How well do first-principles methods describe Yb2Pd3Ge5 (Ibam)?

Density
- measured: 9.23 g/cm³ (U2Co3Si5 type, 298 K, X-ray density, powder XRD Rietveld)
- calculated, DFT (r2SCAN): 9.22 g/cm³